Computed values

Q: What does GGA-PBE give for Al1 Ga3 In2 N6 (space group Pm) ((001) biaxial strain, ε = +0.75%)?
A: The lattice constant a is 5.776 angstrom, the b-axis length is 3.336 angstrom, the unit-cell edge length c is 8.163 angstrom, the density is 5.805 g/cm3, the mean NN distance is 1.982 angstrom and the shortest In nearest-neighbour distance is 2.111 angstrom.

Q: What does PBE+D3(BJ) give for wurtzite CdS (space group P6₃mc)?
A: The enthalpy of formation is -0.7 eV per atom.
Experimentally, it has a formation enthalpy of -161.9 kJ/mol, or -0.839 eV/atom (greenockite, 298.15 K).